When amorphous Ge30Si28Se42 is calculated with r2SCAN+rVV10 (remark: a learned potential made the glass), the phonon heat capacity C_v(100 K) in the harmonic approximation is 0.226 kJ/(kg K), the phonon heat capacity C_v(150 K) in the harmonic approximation is 0.287 kJ/(kg K), the phonon heat capacity C_v(200 K) in the harmonic approximation is 0.323 kJ/(kg K), the phonon heat capacity C_v(250 K) in the harmonic approximation is 0.345 kJ/(kg K), the phonon heat capacity C_v(300 K) in the harmonic approximation is 0.359 kJ/(kg K) and the phonon heat capacity C_v(400 K) in the harmonic approximation is 0.374 kJ/(kg K).